pyrite-type palladium diselenide, (001) slab, 9.4 Å film; GGA-PBE; E<sub>surf</sub> 0.20 J/m2
rhombohedral BeGeAs<sub>2</sub> (R3m, No. 160), (11-20) slab, 9.7 Å film; PET-MAD-S 1.6 (machine-learned potential); E<sub>surf</sub> 0.86 J/m2
tetragonal Cu<sub>2</sub>As (P4/nmm, No. 129), (001) slab, 11.9 Å film; PET-MAD-S 1.6 (machine-learned potential); E<sub>surf</sub> 0.75 J/m2
hexagonal WZrC<sub>2</sub> (P-6m2, No. 187), (11-20) slab, 9.3 Å film; GGA-PBEsol; E<sub>surf</sub> 3.59 J/m2
orthorhombic MoW (Cmmm, No. 65), (100) slab, 9.5 Å film; GGA-PBEsol (remark: doubtful: it includes the strain energy of another functional's geometry); E<sub>surf</sub> 3.93 J/m2
cubic barium yttrium tantalate, (110) slab, 11.9 Å film; GGA-PBE (remark: doubtful: it includes the strain energy of another functional's geometry); E<sub>surf</sub> 1.34 J/m2
hcp Hf (P63/mmc), (10-10) surface, 13.9 Å film; MACE-MPA-0 (machine-learned potential); E<sub>surf</sub> 1.83 J/m2
trigonal NbTiCN (P3m1, No. 156), (11-20) slab, 7.4 Å film; PET-OMAD-S (machine-learned potential); E<sub>surf</sub> 2.46 J/m2
HfTiN2 (P4/mmm), (110) surface, 8.8 Å film; PET-MAD-S 1.6 (machine-learned potential); E<sub>surf</sub> 1.33 J/m2
ZrGe (Pnma), (100) surface, 7.1 Å film; GGA-PBE; E<sub>surf</sub> 1.97 J/m2
rhombohedral TaTiC (R3m, No. 160), (11-20) slab, 6.2 Å film; GGA-PBEsol; E<sub>surf</sub> 3.47 J/m2
monoclinic AlSc<sub>5</sub>N<sub>6</sub> (C2/m, No. 12), (100) slab, 20.1 Å film; GGA-PBEsol (remark: doubtful: it includes the strain energy of another functional's geometry); E<sub>surf</sub> 1.25 J/m2
InGaAlP3 (P3m1), (11-20) surface, 7.9 Å film; GGA-PBEsol; E<sub>surf</sub> 0.78 J/m2
hcp rhenium, (11-20) slab, 9.6 Å film; PET-MAD-S 1.6 (machine-learned potential); E<sub>surf</sub> 3.53 J/m2
orthorhombic molybdenum nickel boride, (010) slab, 6.7 Å film; r²SCAN (remark: doubtful: it includes the strain energy of another functional's geometry); E<sub>surf</sub> 3.17 J/m2
orthorhombic Hf<sub>3</sub>O<sub>8</sub> (Cmmm, No. 65), (010) slab, 5.6 Å film; GGA-PBEsol (remark: doubtful: it includes the strain energy of another functional's geometry); E<sub>surf</sub> 0.97 J/m2
C54 titanium disilicide (Fddd, No. 70), (100) slab, 3.6 Å film; LDA (remark: doubtful: it includes the strain energy of another functional's geometry); E<sub>surf</sub> 2.27 J/m2
rhombohedral Cd<sub>2</sub>PCl (R3m, No. 160), (11-20) slab, 4.3 Å film; r²SCAN+D4; E<sub>surf</sub> 0.29 J/m2
orthorhombic Ni<sub>2</sub>GeSi (Pmn2<sub>1</sub>, No. 31), (100) slab, 6.8 Å film; GGA-PBE; E<sub>surf</sub> 1.59 J/m2
α-potassium borohydride (F-43m, No. 216), (110) slab, 11.9 Å film; GGA-PBE; E<sub>surf</sub> 0.21 J/m2
HfSiC2 (P3m1), (11-20) surface, 6.6 Å film; GGA-PBEsol; E<sub>surf</sub> 1.75 J/m2
trigonal ZnCdSe<sub>2</sub> (P3m1, No. 156), (11-20) slab, 6.3 Å film; GGA-PBEsol (remark: doubtful: it includes the strain energy of another functional's geometry); E<sub>surf</sub> 0.33 J/m2
tetragonal TiSb<sub>2</sub> (titanium diantimonide) (I4/mcm, No. 140), (101) slab, 4.3 Å film; GGA-PBEsol; E<sub>surf</sub> 1.09 J/m2
tetragonal FeCrAs (P4/nmm, No. 129), (100) slab, 7.1 Å film; GGA-PBEsol (remark: doubtful); E<sub>surf</sub> 2.12 J/m2